{"formula": "V4TaB6", "sg": "Cmmm", "xc": "DFT-r2SCAN", "interband imaginary permittivity ε″ at 3 eV": 17, "interband imaginary permittivity ε″ at 5 eV": 11}
{"formula": "InGaSn", "sg": "Fmmm", "xc": "DFT-r2SCAN", "interband imaginary permittivity ε″ at 3 eV": 6.8, "interband imaginary permittivity ε″ at 5 eV": 1.4}
{"formula": "In2ZnCu8", "sg": "Immm", "xc": "DFT-r2SCAN", "interband imaginary permittivity ε″ at 3 eV": 7.6, "interband imaginary permittivity ε″ at 5 eV": 6.0}
{"formula": "InRh4Te8", "sg": "F-43m", "xc": "r2SCAN+rVV10", "interband imaginary permittivity ε″ at 0.5 eV": 10, "interband imaginary permittivity ε″ at 0.75 eV": 25, "interband imaginary permittivity ε″ at 1 eV": 14, "interband imaginary permittivity ε″ at 1.25 eV": 19, "interband imaginary permittivity ε″ at 1.5 eV": 18, "interband imaginary permittivity ε″ at 2 eV": 15}
{"formula": "Al4Cu9Sr", "sg": "I4/mcm", "xc": "DFT-r2SCAN", "interband imaginary permittivity ε″ at 3 eV": 9.7, "interband imaginary permittivity ε″ at 5 eV": 5.1}
{"formula": "Bi4Rh6Ca", "sg": "P-6m2", "xc": "DFT-r2SCAN", "interband imaginary permittivity ε″ at 3 eV": 12, "interband imaginary permittivity ε″ at 5 eV": 7.5}
{"formula": "IrRhLa4Te2", "sg": "P2/m", "xc": "r2SCAN+rVV10", "interband imaginary permittivity ε″ at 0.5 eV": 3.1, "interband imaginary permittivity ε″ at 0.75 eV": 5.0, "interband imaginary permittivity ε″ at 1 eV": 6.8, "interband imaginary permittivity ε″ at 1.25 eV": 6.6, "interband imaginary permittivity ε″ at 1.5 eV": 8.4, "interband imaginary permittivity ε″ at 2 eV": 8.4}
{"formula": "La4As2TeS", "sg": "Imma", "xc": "r2SCAN+rVV10", "interband imaginary permittivity ε″ at 3 eV": 5.2, "interband imaginary permittivity ε″ at 5 eV": 7.8}
{"formula": "δ-YH2", "xc": "DFT-r2SCAN", "interband imaginary permittivity ε″ at 0.5 eV": 0.00, "interband imaginary permittivity ε″ at 0.75 eV": 0.00, "interband imaginary permittivity ε″ at 1 eV": 0.00, "interband imaginary permittivity ε″ at 1.25 eV": 0.00, "interband imaginary permittivity ε″ at 1.5 eV": 0.00, "interband imaginary permittivity ε″ at 2 eV": 0.68}
{"formula": "Al3Ga2Ba2", "sg": "C2/m", "xc": "DFT-r2SCAN", "interband imaginary permittivity ε″ at 0.5 eV": 27, "interband imaginary permittivity ε″ at 0.75 eV": 22, "interband imaginary permittivity ε″ at 1 eV": 19, "interband imaginary permittivity ε″ at 1.25 eV": 17, "interband imaginary permittivity ε″ at 1.5 eV": 20, "interband imaginary permittivity ε″ at 2 eV": 20}
{"formula": "Ga2Zn2Mg", "sg": "I4/mmm", "xc": "DFT-r2SCAN", "interband imaginary permittivity ε″ at 3 eV": 25, "interband imaginary permittivity ε″ at 5 eV": 3.4}
{"formula": "SrNi2Ir3", "sg": "P6/mmm", "xc": "DFT-r2SCAN", "interband imaginary permittivity ε″ at 3 eV": 12, "interband imaginary permittivity ε″ at 5 eV": 6.4}
{"formula": "Hf6C2N3", "sg": "P-31m", "xc": "DFT-r2SCAN", "interband imaginary permittivity ε″ at 3 eV": 9.6, "interband imaginary permittivity ε″ at 5 eV": 8.5}
{"formula": "Ba2ZnNbO6", "sg": "Fm-3m", "xc": "DFT-r2SCAN", "interband imaginary permittivity ε″ at 3 eV": 0.24, "interband imaginary permittivity ε″ at 5 eV": 2.7}
{"formula": "YBaTe2", "sg": "R3m", "xc": "r2SCAN+rVV10", "interband imaginary permittivity ε″ at 0.5 eV": 4.4, "interband imaginary permittivity ε″ at 0.75 eV": 17, "interband imaginary permittivity ε″ at 1 eV": 8.9, "interband imaginary permittivity ε″ at 1.25 eV": 4.3, "interband imaginary permittivity ε″ at 1.5 eV": 3.0, "interband imaginary permittivity ε″ at 2 eV": 1.2}
{"formula": "Al4Au3Sr2Sb", "sg": "P-4m2", "xc": "DFT-r2SCAN", "interband imaginary permittivity ε″ at 3 eV": 14, "interband imaginary permittivity ε″ at 5 eV": 4.6}
{"formula": "CuMg4", "sg": "I4/m", "xc": "DFT-r2SCAN", "interband imaginary permittivity ε″ at 0.5 eV": 91, "interband imaginary permittivity ε″ at 0.75 eV": 70, "interband imaginary permittivity ε″ at 1 eV": 60, "interband imaginary permittivity ε″ at 1.25 eV": 46, "interband imaginary permittivity ε″ at 1.5 eV": 38, "interband imaginary permittivity ε″ at 2 eV": 14}
{"formula": "In4Ag4Ca", "sg": "I4/m", "xc": "DFT-r2SCAN", "interband imaginary permittivity ε″ at 3 eV": 8.0, "interband imaginary permittivity ε″ at 5 eV": 2.5}
{"formula": "In2Pd2Mg", "sg": "P4/mbm", "xc": "DFT-r2SCAN", "interband imaginary permittivity ε″ at 0.5 eV": 26, "interband imaginary permittivity ε″ at 0.75 eV": 16, "interband imaginary permittivity ε″ at 1 eV": 13, "interband imaginary permittivity ε″ at 1.25 eV": 26, "interband imaginary permittivity ε″ at 1.5 eV": 34, "interband imaginary permittivity ε″ at 2 eV": 28}
{"formula": "MoTa3", "sg": "P4/nmm", "xc": "DFT-r2SCAN", "interband imaginary permittivity ε″ at 3 eV": 18, "interband imaginary permittivity ε″ at 5 eV": 16}
{"formula": "Al8Mg3", "sg": "C2/m", "xc": "DFT-r2SCAN", "interband imaginary permittivity ε″ at 3 eV": 7.2, "interband imaginary permittivity ε″ at 5 eV": 1.3}
{"formula": "Zn3RhCa3", "sg": "C2/m", "xc": "DFT-r2SCAN", "interband imaginary permittivity ε″ at 0.5 eV": 79, "interband imaginary permittivity ε″ at 0.75 eV": 42, "interband imaginary permittivity ε″ at 1 eV": 30, "interband imaginary permittivity ε″ at 1.25 eV": 21, "interband imaginary permittivity ε″ at 1.5 eV": 17, "interband imaginary permittivity ε″ at 2 eV": 12}
{"formula": "Ca10Sb4O3", "sg": "I4/mmm", "xc": "DFT-r2SCAN", "interband imaginary permittivity ε″ at 0.5 eV": 25, "interband imaginary permittivity ε″ at 0.75 eV": 13, "interband imaginary permittivity ε″ at 1 eV": 8.9, "interband imaginary permittivity ε″ at 1.25 eV": 3.7, "interband imaginary permittivity ε″ at 1.5 eV": 1.5, "interband imaginary permittivity ε″ at 2 eV": 1.0}
{"formula": "Pd8In2Bi", "sg": "P4/mmm", "xc": "DFT-r2SCAN", "interband imaginary permittivity ε″ at 0.5 eV": 32, "interband imaginary permittivity ε″ at 0.75 eV": 38, "interband imaginary permittivity ε″ at 1 eV": 56, "interband imaginary permittivity ε″ at 1.25 eV": 49, "interband imaginary permittivity ε″ at 1.5 eV": 38, "interband imaginary permittivity ε″ at 2 eV": 22}
{"formula": "FeSi-type SnRh", "xc": "DFT-r2SCAN", "interband imaginary permittivity ε″ at 0.5 eV": 20, "interband imaginary permittivity ε″ at 0.75 eV": 50, "interband imaginary permittivity ε″ at 1 eV": 29, "interband imaginary permittivity ε″ at 1.25 eV": 16, "interband imaginary permittivity ε″ at 1.5 eV": 17, "interband imaginary permittivity ε″ at 2 eV": 22}
{"formula": "C14 Laves phase Fe2Ta", "xc": "DFT-r2SCAN", "interband imaginary permittivity ε″ at 3 eV": 17, "interband imaginary permittivity ε″ at 5 eV": 11}
{"formula": "PdTiZr", "sg": "I4mm", "xc": "DFT-r2SCAN", "interband imaginary permittivity ε″ at 3 eV": 10, "interband imaginary permittivity ε″ at 5 eV": 8.7}
{"formula": "BiCa", "sg": "P4/mmm", "xc": "r2SCAN+rVV10", "interband imaginary permittivity ε″ at 0.5 eV": 3.6, "interband imaginary permittivity ε″ at 0.75 eV": 1.1, "interband imaginary permittivity ε″ at 1 eV": 0.69, "interband imaginary permittivity ε″ at 1.25 eV": 0.61, "interband imaginary permittivity ε″ at 1.5 eV": 1.1, "interband imaginary permittivity ε″ at 2 eV": 4.5}
{"formula": "GaZr4Ge3", "sg": "Pm", "xc": "DFT-r2SCAN", "interband imaginary permittivity ε″ at 0.5 eV": 36, "interband imaginary permittivity ε″ at 0.75 eV": 32, "interband imaginary permittivity ε″ at 1 eV": 31, "interband imaginary permittivity ε″ at 1.25 eV": 26, "interband imaginary permittivity ε″ at 1.5 eV": 23, "interband imaginary permittivity ε″ at 2 eV": 17}
{"formula": "SnPt8La2", "sg": "Amm2", "xc": "DFT-r2SCAN", "interband imaginary permittivity ε″ at 0.5 eV": 55, "interband imaginary permittivity ε″ at 0.75 eV": 54, "interband imaginary permittivity ε″ at 1 eV": 42, "interband imaginary permittivity ε″ at 1.25 eV": 39, "interband imaginary permittivity ε″ at 1.5 eV": 34, "interband imaginary permittivity ε″ at 2 eV": 20}
{"formula": "Pd3Ca2Ge4Si", "sg": "P-4m2", "xc": "DFT-r2SCAN", "interband imaginary permittivity ε″ at 0.5 eV": 75, "interband imaginary permittivity ε″ at 0.75 eV": 50, "interband imaginary permittivity ε″ at 1 eV": 27, "interband imaginary permittivity ε″ at 1.25 eV": 22, "interband imaginary permittivity ε″ at 1.5 eV": 16, "interband imaginary permittivity ε″ at 2 eV": 13}
{"formula": "AgPt2PdCa4", "sg": "R-3m", "xc": "DFT-r2SCAN", "interband imaginary permittivity ε″ at 0.5 eV": 31, "interband imaginary permittivity ε″ at 0.75 eV": 22, "interband imaginary permittivity ε″ at 1 eV": 28, "interband imaginary permittivity ε″ at 1.25 eV": 48, "interband imaginary permittivity ε″ at 1.5 eV": 31, "interband imaginary permittivity ε″ at 2 eV": 10}